compound, system, method, remark, result
amorphous InGaZnO4, "Zn atom (bonded to 5 O; 3.98 Å from the defect) at an O vacancy (charge 0; the missing O was bonded to 3 In and 1 Ga; nearest metals Ga at 1.4 Å, In at 1.9 Å, In at 2.2 Å, In at 2.6 Å and Ga at 3.4 Å)", r2SCAN, such values missed their lab check; a learned potential made the glass, nuclear quadrupole coupling constant C_Q of ⁶⁷Zn 14.1 MHz; EFG asymmetry parameter η 0.07
amorphous Ga-Zn oxide (Ga:Zn = 1:2), "Zn atom (bonded to 4 O; 3.27 Å from the defect) at an O vacancy holding one H (charge +1; as H on metal; the missing O was bonded to 4 Zn; nearest metals Zn at 1.8 Å, Zn at 2.0 Å, Zn at 2.5 Å, Zn at 3.0 Å and Ga at 3.0 Å)", LAK on r2SCAN geometries, such values missed their lab check; a learned potential made the glass, nuclear quadrupole coupling constant C_Q of ⁶⁷Zn 28.5 MHz
"In-Ga-Zn oxide (amorphous, 1:3:2 metal atomic ratio)", "Zn atom (bonded to 4 O; 3.64 Å from the defect) at an O vacancy holding one H (charge -1; as H on metal; the missing O was bonded to 1 In, 1 Ga and 2 Zn; nearest metals Ga at 1.5 Å, Zn at 1.9 Å, Zn at 2.6 Å, In at 2.7 Å and Ga at 3.6 Å)", LAK on r2SCAN geometries, "such values missed their lab check; a learned potential made the glass; it may ionize in a larger cell; metals trap two of the electrons, and in HSE06 such forms are almost never as stable as charge +1", nuclear quadrupole coupling constant C_Q of ⁶⁷Zn 40.9 MHz
"In-Ga-Zn oxide (amorphous, 2:1:2 metal atomic ratio)", "Zn atom (bonded to 3 O; to 4 O without the defect; 1.71 Å from the defect) at an O vacancy (charge 0; the missing O was bonded to 2 In and 2 Zn; nearest metals Zn at 1.6 Å, Zn at 1.7 Å, In at 1.9 Å, In at 2.6 Å and Ga at 3.4 Å)", LAK on r2SCAN geometries, such values missed their lab check; a learned potential made the glass, nuclear quadrupole coupling constant C_Q of ⁶⁷Zn 19.2 MHz
"In-Ga-Zn oxide (amorphous, 4:2:3 metal atomic ratio)", "Zn atom (bonded to 4 O at 1.91 to 2.00 Å), melt-quench model no. 4, without defects", r2SCAN, such values missed their lab check; a learned potential made the glass, nuclear quadrupole coupling constant C_Q of ⁶⁷Zn -17.7 MHz; EFG asymmetry parameter η 0.83
amorphous Ga-Zn oxide (Ga:Zn = 1:5), "Zn atom (with a share of the trapped electrons; neighbours O at 1.92 and 2.00 Å; nearest metal Ga at 2.34 Å; 4.21 Å from the defect) at an O vacancy holding one H (charge -1; as H on metal; the missing O was bonded to 2 Ga and 1 Zn; nearest metals Ga at 1.7 Å, Zn at 1.8 Å, Ga at 2.5 Å, Zn at 3.1 Å and Zn at 3.3 Å)", HSE06 on r2SCAN geometries, "such values missed their lab check; a learned potential made the glass; metals trap two of the electrons, and in HSE06 such forms are almost never as stable as charge +1", nuclear quadrupole coupling constant C_Q of ⁶⁷Zn 47.9 MHz; EFG asymmetry parameter η 0.34
a-In-Zn-O (cation ratio In:Zn = 1:3), "Zn atom (bonded to 4 O; 2.53 Å from the defect) at interstitial H (charge -1; as a hydroxyl; nearest metals Zn at 2.4 Å, Zn at 2.5 Å, Zn at 2.6 Å, Zn at 2.6 Å and Zn at 2.7 Å)", HSE06 on r2SCAN geometries, "such values missed their lab check; a learned potential made the glass; it may ionize in a larger cell; metals trap two of the electrons, and in HSE06 such forms are almost never as stable as charge +1", nuclear quadrupole coupling constant C_Q of ⁶⁷Zn -16.8 MHz
"In-Ga-Zn oxide (amorphous, 1:3:6 metal atomic ratio)", "Zn atom (bonded to 5 O; 3.84 Å from the defect) at an O vacancy (charge 0; the missing O was bonded to 4 Zn; nearest metals Zn at 1.6 Å, Zn at 1.7 Å, Zn at 1.8 Å, Zn at 1.9 Å and Zn at 2.7 Å)", LAK on r2SCAN geometries, such values missed their lab check; a learned potential made the glass, nuclear quadrupole coupling constant C_Q of ⁶⁷Zn -23.3 MHz
amorphous In-Ga-Zn oxide (In:Ga:Zn = 5:1:6), "Zn atom (bonded to 5 O; 3.53 Å from the defect) at interstitial H (charge -1; as a hydroxyl; nearest metals In at 2.5 Å, In at 2.6 Å, Zn at 2.6 Å, Zn at 2.7 Å and In at 2.9 Å)", LAK on r2SCAN geometries, "such values missed their lab check; a learned potential made the glass; it may ionize in a larger cell; metals trap two of the electrons, and in HSE06 such forms are almost never as stable as charge +1; includes a lasting rearrangement of the glass", nuclear quadrupole coupling constant C_Q of ⁶⁷Zn 15.7 MHz
"In-Ga-Zn oxide (amorphous, 2:2:1 metal atomic ratio)", "Zn atom (bonded to 4 O at 1.92 to 2.02 Å), melt-quench model no. 8, without defects", HSE06 on r2SCAN geometries, such values missed their lab check; a learned potential made the glass, nuclear quadrupole coupling constant C_Q of ⁶⁷Zn 15.7 MHz